Computed values

InGa3Sb2Bi2 in C2 / LDA / theoretical VBM–CBM gap: 0.0 eV
KZrSe2F(0 1 0) surface in P21/m, 5.7 Å film / LDA / theoretical lowest direct band-gap energy E_dir: 0.599 eV
PtCu in Pmc21, (110) surface, 11.4 Å film / CHGNet 0.3.0 (machine-learned potential) / E_surf: 1.3 J m⁻²
BaCuAs(0 0 1) surface in P213, 6.6 Å film / PET-OMAD-S+D3(BJ) (machine-learned potential) / E_surf: 1.0 J m⁻²